Computed values

At the HSE12 level, PdSe2 (space group P63/mmc) shows a DOS within ~0.2 eV of E_F of 0.399 states/eV per atom.
According to PBEsol+DMFT, ScRhAuSn (space group I-4m2) has a largest screened d-shell local moment in the paramagnetic phase of 0.097 Bohr magnetons, a max. d-shell μ_inst of 1.137 Bohr magnetons and a quasiparticle mass enhancement of 1.079.
According to DFT-PBEsol, NbTlBa2O6 (space group Fm-3m) has a m_e* of 0.33 m0.
According to TPSS, Mg4Pd2GaAl (space group P-6) (remark: doubtful: the k-mesh, or the interpolation on it, may be too coarse) has a DOS within ~0.4 eV of E_F of 0.290 states/eV per atom.
At the M05-2X level, Na6K3SbAs2O12 (space group I222) shows a calculated smallest valence-to-conduction band gap at the same k-point of 8.143 eV.
According to DFT-r2SCAN, InPbIO6 (space group P312) has a m_e* of 0.50 m0.
According to MACE-MPA-0 (machine-learned potential), Mo5MgS8 (space group F-43m) (remark: without LO-TO splitting) has a highest optical phonon frequency at Γ of 518 cm⁻¹.
According to DFT-HSE06, CuMo (space group Pm-3m) (remark: doubtful: it includes the strain energy of another functional's geometry) has a formation enthalpy of 0.66 eV per atom.
According to DFT-PBEsol, Mn2CaP2 (space group I4/mmm) (+1% biaxial strain in the (001) plane) has a strain perpendicular to the (001) plane of -1.089 %.
According to DFT-PBEsol, TiScNa2O4 (space group P2/m) (+2.4% biaxial strain in the (001) plane) has a magnetic moment per atom of 0.12 μB/atom.
At the EAM (force field) level, Al8Ti (space group I4/mmm) shows a volume of 16.8 Å³/atom.
According to DFT-PBEsol, Ir2Y7Te2 (space group Imm2) (+1% biaxial strain in the (010) plane) has a volume of 26.1 Å³/atom.
According to DFT-r2SCAN, Au3AgPd4V4 (space group C2) (+0.5% biaxial strain in the (001) plane) (remark: doubtful) has a volume of 15.4 Å³/atom.
At the DFT (LDA) level, CdZn2O3 (space group Cmc21) shows a volume of 12.7 Å³/atom.
At the HSE06+D3 level, TeAsBr (space group P3m1) shows a calculated density of 5.510 g cm⁻³, a mean nearest-neighbour distance of 2.791 Å, a lattice constant a of 3.921 Å, a cell length c of 6.393 Å and a shortest distance between tellurium and a neighbouring atom of 2.751 Å.
According to r2SCAN+D3(BJ), ZrSPo (space group Pnma) (+1% uniaxial strain along [100]) has a maximum distance from Zr to its first-shell neighbors of 2.549 Å and an average lateral strain of -0.179 %.